At the r2SCAN level, a V_C^{×} center (next to 3 Ti and 3 W) in rhombohedral C4 N1 Ti4 W1 [R-3m, No. 166] (40-atom simulation cell) shows an avg. 1NN radial relaxation around the defect (+ outward, − inward) of 0.062 angstrom and a displacement d_max of the most displaced host atom of 0.068 angstrom.
According to r2SCAN, a Zn_Pt^{×} center (4-fold site) in tetragonal Ba2 Pd1 Pt3 Zn4 [P-4m2, No. 115] (30-atom simulation cell) has an avg. 1NN radial relaxation around the defect (+ outward, − inward) of 0.029 angstrom and a displacement d_max of the most displaced host atom of 0.202 angstrom.
According to r2SCAN, a Ru_Fe^{×} center in rhombohedral Fe1 Mg2 O6 Ru1 [R3, No. 146] (40-atom simulation cell) (remark: doubtful) has an avg. 1NN radial relaxation around the defect (+ outward, − inward) of -0.023 angstrom and a displacement d_max of the most displaced host atom of 0.092 angstrom.
According to PBEsol, a V_As^{×} center (site 8 of 8) in monoclinic ordered Ga0.875Al0.125As [Cm, No. 8] (48-atom simulation cell) has an avg. 1NN radial relaxation around the defect (+ outward, − inward) of -0.278 angstrom and a displacement d_max of the most displaced host atom of 0.651 angstrom.
At the r2SCAN level, a neutral V-on-Hf antisite in HfV3Ga2N2 [P3m1] (32-atom cell) shows an avg. 1NN radial relaxation around the defect (+ outward, − inward) of -0.043 angstrom and a displacement d_max of the most displaced host atom of 0.116 angstrom.
According to r2SCAN, a V_Ge^{×} center (site 1 of 3) in tetragonal Ca2 Ge4 Pd1 Pt3 [P-4m2, No. 115] (30-atom simulation cell) has an avg. 1NN radial relaxation around the defect (+ outward, − inward) of 0.042 angstrom and a displacement d_max of the most displaced host atom of 0.084 angstrom.
According to r2SCAN, an As_In^{×} center (next to 4 Sb) in monoclinic Al1 As1 In1 Sb1 [Cm, No. 8] (32-atom simulation cell) has an avg. 1NN radial relaxation around the defect (+ outward, − inward) of -0.006 angstrom and a displacement d_max of the most displaced host atom of 0.052 angstrom.
According to PBEsol, a V_Ag^{×} center in trigonal Ag2 Sr1 Te2 [P-3m1, No. 164] (45-atom simulation cell) has an avg. 1NN radial relaxation around the defect (+ outward, − inward) of -0.074 angstrom and a displacement d_max of the most displaced host atom of 0.098 angstrom.
According to r2SCAN, a V_Pt^{×} center (next to 2 Mo, 6 Ni and 4 Pt) in orthorhombic Mo1 Ni5 Pt6 [Cmmm, No. 65] (36-atom simulation cell) has an avg. 1NN radial relaxation around the defect (+ outward, − inward) of -0.079 angstrom and a displacement d_max of the most displaced host atom of 0.111 angstrom.
According to r2SCAN, a V_Ni^{×} center (next to 4 Mn, 2 Ni and 6 Pd) in orthorhombic Co1 Mn2 Ni3 Pd2 [Pmm2, No. 25] (32-atom simulation cell) has an avg. 1NN radial relaxation around the defect (+ outward, − inward) of -0.011 angstrom and a displacement d_max of the most displaced host atom of 0.084 angstrom.
According to r2SCAN, a V_Ge^{×} center in tetragonal ordered Ge0.125Si0.875 [P-4m2, No. 115] (64-atom simulation cell) has an avg. 1NN radial relaxation around the defect (+ outward, − inward) of -0.296 angstrom and a displacement d_max of the most displaced host atom of 0.390 angstrom.
At the r2SCAN level, a Rh_Mo^{×} center in orthorhombic ordered W0.5Mo0.5Rh [Pmm2, No. 25] (32-atom simulation cell) shows an avg. 1NN radial relaxation around the defect (+ outward, − inward) of -0.011 angstrom and a displacement d_max of the most displaced host atom of 0.034 angstrom.
At the r2SCAN level, a Ga_As^{×} center in monoclinic As1 Ga4 N2 P1 [Pm, No. 6] (32-atom simulation cell) shows an avg. 1NN radial relaxation around the defect (+ outward, − inward) of -0.016 angstrom and a displacement d_max of the most displaced host atom of 0.291 angstrom.
According to r2SCAN, a Nb_Ti^{×} center in trigonal Ge2 Nb3 Si1 Ti3 [P31m, No. 157] (27-atom simulation cell) has an avg. 1NN radial relaxation around the defect (+ outward, − inward) of 0.015 angstrom and a displacement d_max of the most displaced host atom of 0.056 angstrom.
At the r2SCAN+rVV10 level, a V_Te^{×} center (site 2 of 5) in monoclinic Mo1 Se3 Te5 W3 [Cm, No. 8] (24-atom simulation cell) shows an avg. 1NN radial relaxation around the defect (+ outward, − inward) of -0.101 angstrom and a displacement d_max of the most displaced host atom of 0.152 angstrom.
According to r2SCAN, a N_Al^{×} center in Hf2AlN MAX phase (32-atom simulation cell) has an avg. 1NN radial relaxation around the defect (+ outward, − inward) of -0.028 angstrom and a displacement d_max of the most displaced host atom of 0.223 angstrom.